Computed values

| compound | system | theory | newly formed In–O bond distance in the final state [Å] |
|---|---|---|---|
| Si(111), with one OH on each top Si atom | reaction O-H* + InMe3 → O-InMe2* + CH4 (first ligand exchange), 1.15 nm² cell | r2SCAN+rVV10 | 2.07 |